Simulation summary

At the r2SCAN level, the (21-30) surface of PbY4N3 (P63/mmc) shows a surface formation energy of 1.45 J m⁻². According to r2SCAN+rVV10, the (201) surface of Na2TaNiSe4 (C2/c) (remark: perhaps lowered by a distortion) has a surface formation energy of 0.23 J m⁻². According to PBEsol, the (321) facet of cubic Mg16S15Br (I-43m) (remark: perhaps lowered by a distortion) has a surface formation energy of 0.65 J m⁻². According to r2SCAN+D4, the (130) facet of orthorhombic Sb2TeS5 (Cmcm) (remark: perhaps lowered by a distortion) has a surface formation energy of 0.14 J m⁻². According to r2SCAN, the (110) facet of orthorhombic PoO2 (Pbca) has a surface formation energy of 0.55 J m⁻². At the r2SCAN level, the (10-1) facet of monoclinic Hf6C5O (C2/m) shows a surface formation energy of 1.81 J m⁻². At the r2SCAN level, the (10-10) surface of LiAu3Ga3 (R-3) shows a surface formation energy of 0.77 J m⁻². At the r2SCAN level, the (221) facet of tetragonal CaPd4Sb2 (P42/mnm) shows a surface formation energy of 0.94 J m⁻². At the r2SCAN level, the (111) facet of cubic Gd2Ru2O7 (Fd-3m) (remark: may be polar) shows a surface formation energy of 1.24 J m⁻². At the r2SCAN+rVV10 level, the (01-12) surface of Pd20Te7 (R-3) shows a surface formation energy of 1.14 J m⁻². According to r2SCAN+rVV10, the (111) facet of orthorhombic CuIn32As7P24 (Cmm2) has a surface formation energy of 0.78 J m⁻². At the r2SCAN+rVV10 level, the (110) facet of tetragonal Cu3TaTe4 (I-42m) shows a surface formation energy of 0.27 J m⁻². At the r2SCAN level, the (100) facet of tetragonal GeS2 (I-42d) shows a surface formation energy of 0.53 J m⁻². At the r2SCAN level, the (11-21) facet of hexagonal Hf3Cu4Si2 (P-62m) shows a surface formation energy of 2.06 J m⁻². According to r2SCAN, the (001) surface of BaTa4O6 (P4/mmm) has a surface formation energy of 1.20 J m⁻². According to r2SCAN, the (010) facet of orthorhombic Ca7Sn3O2 (Cmmm) has a surface formation energy of 0.49 J m⁻². According to r2SCAN, the (111) facet of tetragonal La2TlIn (P4/mmm) has a surface formation energy of 0.84 J m⁻². According to r2SCAN, the (110) facet of orthorhombic Ti12SnSb3 (Pmmm) has a surface formation energy of 1.68 J m⁻². According to r2SCAN+rVV10, the (110) facet of monoclinic LiVO3 (C2/c) has a surface formation energy of 0.50 J m⁻². According to PBEsol, the (331) facet of cubic Au2TiAl (Fm-3m) has a surface formation energy of 1.41 J m⁻². According to r2SCAN, the (20-1) facet of monoclinic Ni5Pd7 (C2/m) has a surface formation energy of 1.67 J m⁻². According to r2SCAN, the (110) facet of double perovskite Cs2NaYF6 has a surface formation energy of 0.39 J m⁻². At the r2SCAN level, the (211) facet of tetragonal MgNiIn4 (I4/mcm) (spin-paired calculation) shows a surface formation energy of 0.66 J m⁻². According to r2SCAN, the (001) surface of MgCd3Te4 (Amm2) has a surface formation energy of 0.36 J m⁻².